1. triclinic Tl2SnSe3 in P-1: HSE06 calculated band gap 1.16 eV; vs observed: Tl2SnSe3 (Pnma): band gap = 1.3 eV